When the gas-phase dissociative ionization e⁻ + Zr(NH2)3(NMe2) → Zr(NH2)2(NMe2) + NH2⁺ + 2 e⁻ is calculated with ωB97M-V//ωB97X-D3(BJ) (remark: not checked against measurements), the thermochemical reaction threshold ΔE(0 K) is 15.37 eV.
When the SeH⁻ + NH₂⁺ ion-pair channel of gas-phase SeH(NH₂) under electron impact is calculated with B2GP-PLYP-D3(BJ)//ωB97X-D3(BJ) (remark: not checked against measurements), the thermochemical reaction threshold ΔE(0 K) is 11.29 eV.
We ran B2GP-PLYP-D3(BJ)//ωB97X-D3(BJ) on the gas-phase dipolar dissociation e⁻ + Fe(CO) → CO⁺ + Fe⁻ + e⁻ (remark: not checked against measurements; a ground state's spin is unsure; the neutral has a lower form) and found that its thermochemical reaction threshold ΔE(0 K) is 14.27 eV.
We ran r²SCAN-D4//ωB97X-D3(BJ) on the gas-phase dissociative electron attachment e⁻ + PbOCl2 → PbOCl⁻ + Cl (remark: not checked against measurements) and found that its thermochemical reaction threshold ΔE(0 K) is -1.29 eV.
We ran r²SCAN-D4//ωB97X-D3(BJ) on the gas-phase ion-pair formation e⁻ + ZnMe(NCO) → Zn(NCO)⁻ + CH3⁺ + e⁻ (remark: not checked against measurements) and found that its thermochemical reaction threshold ΔE(0 K) is 11.13 eV.
When the electron-induced dipolar dissociation of gaseous ZrHCl into H⁻ and ZrCl⁺ is calculated with ωB97M-V//ωB97X-D3(BJ) (remark: not checked against measurements), the thermochemical reaction threshold ΔE(0 K) is 8.89 eV.
We ran B2GP-PLYP-D3(BJ)//ωB97X-D3(BJ) on the BH⁻ + NH₃⁺ ion-pair channel of gas-phase BH(NH₃) under electron impact (remark: not checked against measurements; a ground state's spin is unsure) and found that its thermochemical reaction threshold ΔE(0 K) is 10.56 eV.
We ran PBE0-D3(BJ)//ωB97X-D3(BJ) on CrOBr⁻ formation by electron attachment to gas-phase CrOBr₂ with loss of a neutral bromine atom (remark: not checked against measurements) and found that its thermochemical reaction threshold ΔE(0 K) is 0.98 eV.
We ran PBE0-D3(BJ)//ωB97X-D3(BJ) on the gas-phase dissociative ionization e⁻ + FeCpCl → FeCl⁺ + Cp + 2 e⁻ (remark: not checked against measurements) and found that its thermochemical reaction threshold ΔE(0 K) is 11.69 eV.
When the gas-phase dissociative ionization e⁻ + SeH(OEt) → Se(OEt)⁺ + H + 2 e⁻ is calculated with CCSD(T)//ωB97X-D3(BJ) (remark: not checked against measurements), the thermochemical reaction threshold ΔE(0 K) is 11.55 eV.
We ran B2GP-PLYP-D3(BJ)//ωB97X-D3(BJ) on the gas-phase dissociative electron attachment e⁻ + Nb(NtBu)Br → Nb(NtBu) + Br⁻ (remark: not checked against measurements) and found that its thermochemical reaction threshold ΔE(0 K) is 1.00 eV.
When the GeCl₂⁻ + PH₃ channel of dissociative attachment to GeCl₂(PH₃) in the gas phase is calculated with ωB97M-V//ωB97X-D3(BJ) (remark: not checked against measurements), the thermochemical reaction threshold ΔE(0 K) is -1.08 eV.
We ran CCSD(T)//ωB97X-D3(BJ) on the gas-phase dissociative electron attachment e⁻ + LuCl → Lu + Cl⁻ (remark: not checked against measurements; includes a large, rough spin-orbit shift; an atom's spin-orbit lowering may be too small) and found that its thermochemical reaction threshold ΔE(0 K) is 2.13 eV.
When the gas-phase dissociative electron attachment e⁻ + Al(EtCp)Me → AlMe + EtCp⁻ is calculated with B2GP-PLYP-D3(BJ)//ωB97X-D3(BJ) (remark: not checked against measurements), the thermochemical reaction threshold ΔE(0 K) is 0.25 eV.
We ran r²SCAN-D4//ωB97X-D3(BJ) on the gas-phase dissociative ionization e⁻ + Zr(iPr)(OMe)3 → Zr(OMe)3 + iPr⁺ + 2 e⁻ (remark: not checked against measurements) and found that its thermochemical reaction threshold ΔE(0 K) is 9.82 eV.
We ran PBE0-D3(BJ)//ωB97X-D3(BJ) on the gas-phase dissociative ionization e⁻ + Ti(vinyl)Cl3 → Ti(vinyl)Cl2 + Cl⁺ + 2 e⁻ (remark: not checked against measurements) and found that its thermochemical reaction threshold ΔE(0 K) is 16.94 eV.
When the gas-phase dissociative ionization e⁻ + RuCpMe(CO)2 → RuCpMe(CO) + CO⁺ + 2 e⁻ is calculated with PBE0-D3(BJ)//ωB97X-D3(BJ) (remark: not checked against measurements), the thermochemical reaction threshold ΔE(0 K) is 16.24 eV.
When the gas-phase dissociative electron attachment e⁻ + HfCl(OMe)2 → Hf(OMe)2 + Cl⁻ is calculated with CCSD(T)//ωB97X-D3(BJ) (remark: not checked against measurements), the thermochemical reaction threshold ΔE(0 K) is 1.44 eV.
When the gas-phase dissociative electron attachment e⁻ + BMe2F → BMeF + CH3⁻ is calculated with CCSD(T)//ωB97X-D3(BJ) (remark: not checked against measurements), the thermochemical reaction threshold ΔE(0 K) is 4.45 eV.
When the gas-phase dissociative electron attachment e⁻ + GaMe → Ga + CH3⁻ is calculated with ωB97M-V//ωB97X-D3(BJ) (remark: not checked against measurements), the thermochemical reaction threshold ΔE(0 K) is 2.62 eV.
We ran r²SCAN-D4//ωB97X-D3(BJ) on Br⁺ fragment ion production via e⁻ + VO₂Br → VO₂ + Br⁺ + 2e⁻ in the gas phase (remark: not checked against measurements) and found that its thermochemical reaction threshold ΔE(0 K) is 15.68 eV.
When OsO₂⁻ formation by electron attachment to gas-phase OsO₂Cl with loss of a neutral chlorine atom is calculated with PBE0-D3(BJ)//ωB97X-D3(BJ) (remark: not checked against measurements), the thermochemical reaction threshold ΔE(0 K) is 1.34 eV.
When the EI fragmentation pathway LaBr + e⁻ → La⁺ + Br + 2e⁻ (gas phase) is calculated with PBE0-D3(BJ)//ωB97X-D3(BJ) (remark: not checked against measurements; includes a large, rough spin-orbit shift; a ground state's spin is unsure; an atom's spin-orbit lowering may be too small), the thermochemical reaction threshold ΔE(0 K) is 9.96 eV.
When the gas-phase dissociative ionization e⁻ + HfCpF → HfCp⁺ + F + 2 e⁻ is calculated with PBE0-D3(BJ)//ωB97X-D3(BJ) (remark: not checked against measurements; a ground state's spin is unsure), the thermochemical reaction threshold ΔE(0 K) is 12.73 eV.